compound; space group; theory; remark; energy relative to the composition-weighted average of WMoO4 and WMoS4 in their Cmmm forms [meV per atom]
WMoS2O2; Cmmm; PET-MAD-S 1.6 (machine-learned potential); doubtful: the cell and its end members may not have kept one structure; 170.7